DFT results

At the rev-vdW-DF2 level, tetragonal tin(II) oxide shows a computed E_gap of 0.21 eV. In experiments on it, the band gap is 0.7 eV (indirect, optical absorption).
According to vdW-DF-C09, a neutral rhenium antisite on the molybdenum site (site 1 of 2) in WMo2ReS8 [Pmm2] (24-atom simulation cell) has a N(E) within ~0.4 eV of EF of 0.224 states/eV per atom.
At the BLYP level, a (001) slab of NiCu4 (roughly 11 Å in thickness, corresponding to a {311} face of the cubic parent) shows a work function φ of 4.05 eV.
According to AM05, a magnesium atom occupying an aluminum lattice site in Ga2Al2SbAs3 [Fmm2] (substituted fraction x = 1/8) has a computed largest energy gap near the Fermi level of 0.670 eV and a computed HOMO-LUMO gap of 0.000 eV.
According to PBE0, LiSbSn2O6 [R3] has a computed E_gap of 3.11 eV.
At the LDA level, Cd6SeSTe4 [Cm] shows a hole conductivity effective mass (directional harmonic mean) of 0.122 mₑ.
At the PBEsol level, the (010) surface of Zr3CN2 [Immm] (d_slab = 9.3 Å) shows a N(E) within ~0.2 eV of EF of 0.243 states/eV per atom.
At the PBE level, the (001) surface of germanium (11.5 Å layer with hydrogen surface passivation) shows a slab thickness between the outermost non-H nuclei of 9.966 Å and a minimum pair distance r_min (H atoms omitted) of 2.473 Å.
According to r2SCAN+D3(BJ), a 2D form of Si3GeC2O4 [C2] (1-layer slab) has a heat of formation of -1.47 eV/atom.
At the PBEsol level, a nitrogen atom occupying an oxygen lattice site (site 12 of 12) in Sb2WO6 [P-1] (substituted fraction x = 1/24) shows a cell length a of 7.425 Å, a cell length b of 7.462 Å, a unit-cell parameter c of 10.37 Å, an average distance from the dopant site to its nearest neighbor of 1.800 Å and a volumetric strain based on volume per atom of -0.507 %.
According to PBE, a (11-20) slab of molybdenum mononitride (approx. thickness 9 Å, Nb instead of the outermost Mo) has a N(E) within ~0.2 eV of EF of 0.650 states/eV per atom.
According to r2SCAN+rVV10, the (001) surface of CoWP [Pnma] (d_slab = 6.7 Å) has a work function φ of 4.38 eV.